First-principles data

Compound	Symmetry	Case	Method	Remark	Result	experiment
LaIr	Pm-3m	(110) surface	PBE	-	surface energy γ 0.81 J/m2	-
Np1 Pt1	Cmcm	-	r2SCAN	-	computed band gap Eg 0.00 eV	-
HfO2: monoclinic HfO2 with 2 O added, in charge state −2, structure 028ea2	-	-	PBEsol	-	ΔE vs. initial structure -0.40 eV	-
CH2-bridged dimer H2P–Si(O)(O)–CH2–Si–F with −1% applied strain	-	-	r²SCAN ΔSCF with a full core hole	-	Si 2p XPS shift of the right-hand atom 1.38 eV	-
Si: silicon with 2 As added and 3 Si removed, structure 0c01b8	-	-	PBEsol	-	ΔE vs. initial structure -0.88 eV	-
Al2 Cs2 O10 Si3	Fdd2	-	r2SCAN	-	calculated density 3.35 g/cc; E_compound − E_competing phases 12 meV/atom; crystal binding energy relative to isolated atoms 6.04 eV/atom	-
CsNi4H2Se2	Cmmm	-	PBE	-	atomic volume 15.2 Å3/atom	-
Br2 Cl1 Cu3	C2/m	-	r²SCAN+rVV10	-	computed smallest direct gap 1.42 eV	-
S2 Te1 Tm2	Immm	-	HSE06	4f levels left out	computed smallest direct gap 2.83 eV	-
I1 N1 Na2 O3	P2/c	-	G₀W₀@r²SCAN	-	minimum over k of Ec(k) − Ev(k) in r2SCAN-based G0W0 6.01 eV; difference between the direct and fundamental band gaps (G0W0 from r2SCAN) 0.09 eV	-
lithium metagermanate	C2/m	-	r2SCAN	-	calculated density 4.45 g/cc; E_compound − E_competing phases -42 meV/atom; crystal binding energy relative to isolated atoms 4.73 eV/atom	Li2GeO3 (Cmc21): density 3.49 g/cm³ (single crystal)
OsBe2H6	Fm-3m	-	r2SCAN	-	total magnetic moment per atom 0.00 μB per atom	-
BH2	I41	-	r²SCAN+rVV10	-	calculated density 1.00 g/cc; crystal binding energy relative to isolated atoms 3.55 eV/atom	-
BeRh2O4	Fd-3m	(311) surface	r2SCAN	may be polar	surface energy γ 1.76 J/m2	-
K3VO4·3H2O	R3	-	r2SCAN	-	total magnetic moment per atom 0.00 μB per atom	-
Mg2(difluoroterephthalate)(terephthalate)(dabco)	-	-	the DFT code (rVV10)	-	binding energy of NF3 25.0 kJ/mol; calculated density 0.726 g/cc; largest cavity diameter (LCD) 9.20 Å; PLD 7.4 Å	-